A pair made of Si on the N site and C at the N position in beta-silicon nitride (charge -1, spin 1/2, on the N site with 3 Si at a mean 1.73 Å and the N site with 3 Si at a mean 1.73 Å, about C1 symmetry, nucleus: Si with 1 C at 1.95 Å and 3 Si at 2.11 to 2.19 Å, part of the defect, 2.11 Å from the atom with the most spin) was studied in r2SCAN on HSE06 geometries (remark: this charge is never the stable one; the isotropic part lacks core polarization), where its isotropic part of the ²⁹Si hyperfine tensor equals -36.1 MHz and its ²⁹Si dipolar hyperfine coupling T (A∥ = a_iso + 2T) equals -9.12 MHz.

A pair made of substitutional Sb and substitutional Au in silicon (charge 0, spin 1, about C3v symmetry, nucleus: Si with 4 Si at 2.34 to 2.36 Å, 5.85 Å from the atom with the most spin, mean of 3 alike) was studied in r2SCAN on HSE06 geometries (remark: the ground state is unsure; the isotropic part lacks core polarization), where its isotropic part of the ²⁹Si hyperfine tensor equals -7.27 MHz and its ²⁹Si dipolar hyperfine coupling T (A∥ = a_iso + 2T) equals -1.44 MHz.

Within DD-PBE0 on HSE06 geometries, Y at the Hf position in hafnium silicate (space group I41/amd) (charge 0, spin 1/2, about C1 symmetry, nucleus: Si with 4 O at 1.61 to 1.66 Å, 2.91 Å from the atom with the most spin) (remark: the defect's images may have set the spin's place; the isotropic part lacks core polarization) is found to have an isotropic part of the ²⁹Si hyperfine tensor of 12.8 MHz and a ²⁹Si dipolar hyperfine coupling T (A∥ = a_iso + 2T) of -0.54 MHz.

Within HSE06, a pair made of La at the Zr position and F at the O position in zircon (ZrSiO4) (charge -1, spin 1/2, about Cs symmetry, nucleus: Si with 4 O at 1.61 to 1.63 Å, 3.66 Å from the atom with the most spin, mean of 2 alike) (remark: this charge is never the stable one; the isotropic part lacks core polarization) is found to have an isotropic part of the ²⁹Si hyperfine tensor of -0.51 MHz and a ²⁹Si dipolar hyperfine coupling T (A∥ = a_iso + 2T) of -0.59 MHz.

Within DD-PBE0 on HSE06 geometries, a pair made of B at the C position and As at the Si position in 4H-silicon carbide (4H polytype, charge +1, spin 1/2, on the quasi-cubic site of C and the quasi-cubic site of Si, about C1 symmetry, nucleus: Si with 4 C at 1.88 to 1.91 Å, 4.77 Å from the atom with the most spin) (remark: probably depends on the cell's size; rough, as it's sensitive to the k-mesh; the isotropic part lacks core polarization) is found to have an isotropic part of the ²⁹Si hyperfine tensor of 9.93 MHz and a ²⁹Si dipolar hyperfine coupling T (A∥ = a_iso + 2T) of -3.36 MHz.

Within r2SCAN on HSE06 geometries, a pair made of O in an interstitial position and F in an interstitial position in zinc-blende SiGe (space group F-43m) (an ordered alloy, charge 0, spin 1/2, about Cs symmetry, nucleus: Si with 4 Ge at 2.38 to 2.40 Å, 2.38 Å from the atom with the most spin) (remark: this charge is never the stable one; sensitive to the k-mesh; the isotropic part lacks core polarization) is found to have an isotropic part of the ²⁹Si hyperfine tensor of -24.9 MHz and a ²⁹Si dipolar hyperfine coupling T (A∥ = a_iso + 2T) of -4.75 MHz.

Within DD-PBE0 on HSE06 geometries, a pair made of Sn at the Hf position and Si at the Hf position in baddeleyite-type hafnium oxide (charge -1, spin 1/2, about C1 symmetry, nucleus: Si with 4 O at 1.65 to 1.72 Å, part of the defect, 3.92 Å from the atom with the most spin) (remark: this charge is never the stable one; the isotropic part lacks core polarization) is found to have an isotropic part of the ²⁹Si hyperfine tensor of -22.0 MHz and a ²⁹Si dipolar hyperfine coupling T (A∥ = a_iso + 2T) of -0.98 MHz.

Within r2SCAN on HSE06 geometries, vanadium at the Si position in disilicon dinitride oxide (space group Cmc21) (charge -1, spin 1, about C1 symmetry, nucleus: Si with 1 O at 1.63 Å and 3 N at 1.67 to 1.74 Å, 3.02 Å from the atom with the most spin) (remark: the isotropic part lacks core polarization) is found to have an isotropic part of the ²⁹Si hyperfine tensor of -13.7 MHz and a ²⁹Si dipolar hyperfine coupling T (A∥ = a_iso + 2T) of -0.92 MHz.

Within HSE06, a pair made of Cu in an interstitial position and Ge at the Si position in α-quartz silica (space group P3221) (charge +2, spin 1/2, about C1 symmetry, nucleus: Si with 4 O at 1.57 to 1.69 Å, 2.75 Å from the atom with the most spin) (remark: the isotropic part lacks core polarization) is found to have an isotropic part of the ²⁹Si hyperfine tensor of 3.41 MHz and a ²⁹Si dipolar hyperfine coupling T (A∥ = a_iso + 2T) of -0.52 MHz.

Within PBEsol on HSE06 geometries, a pair made of Si at the Ga position and Cd at the Ga position in gallium nitride (charge +1, spin 1/2, about C1 symmetry, nucleus: Si with 4 N at 1.74 to 1.80 Å, part of the defect, 3.92 Å from the atom with the most spin) (remark: the isotropic part lacks core polarization) is found to have an isotropic part of the ²⁹Si hyperfine tensor of 1.04 MHz and a ²⁹Si dipolar hyperfine coupling T (A∥ = a_iso + 2T) of -0.09 MHz.

A pair made of a vacant Ge site and Si at the Ge position in argutite (germanium dioxide) (charge -2, spin 1, about C1 symmetry, nucleus: Si with 6 O at 1.76 to 1.81 Å, part of the defect, 5.4 Å from the atom with the most spin) was studied in r2SCAN on HSE06 geometries (remark: the isotropic part lacks core polarization), where its isotropic part of the ²⁹Si hyperfine tensor equals 12.1 MHz and its ²⁹Si dipolar hyperfine coupling T (A∥ = a_iso + 2T) equals -0.32 MHz.

Within DD-PBE0 on HSE06 geometries, a pair made of Si at the B position and B on the N site in h-boron nitride (space group P63/mmc) (at the measured lattice, charge 0, spin 1/2, about Cs symmetry, nucleus: Si with 2 N at 1.66 Å and 1 B at 1.76 Å, part of the defect, 1.76 Å from the atom with the most spin) (remark: the isotropic part lacks core polarization) is found to have an isotropic part of the ²⁹Si hyperfine tensor of -10.5 MHz and a ²⁹Si dipolar hyperfine coupling T (A∥ = a_iso + 2T) of -19.4 MHz.